LiAuS (space group Fddd) was studied in r²SCAN, where its elastic stiffness C11 equals 54.0 GPa, its elastic stiffness C12 equals 30.3 GPa, its elastic stiffness C13 equals 37.5 GPa, its elastic stiffness C22 equals 66.3 GPa, its elastic stiffness C23 equals 38.3 GPa and its elastic stiffness C33 equals 58.0 GPa.